A (10-10)-oriented film of V6Au (parent-cubic {541} orientation, with a thickness of about 10 Å) was studied in BEEF-vdW, where its calculated band gap equals 0.00 eV.